Simulation summary

| compound | symmetry | case | functional | remark | axial ⁹¹Zr hyperfine coupling b (A∥ = a + 2b) [MHz] |
|---|---|---|---|---|---|
| HfZrO4 | Pc | La on Hf's site next to W on Hf's site, polar orthorhombic phase, Hf and Zr in alternate (001) planes, charge -1, spin 1, about C1 symmetry, nucleus: Zr with 7 O at 2.01 to 2.34 Å, 3.44 Å from the atom with the most spin | r²SCAN on HSE06 geometries | hardly checked against measurements for such a metal; the isotropic part lacks core polarization; in a test radical the isotropic part was over 25% off the all-electron value | -0.39 |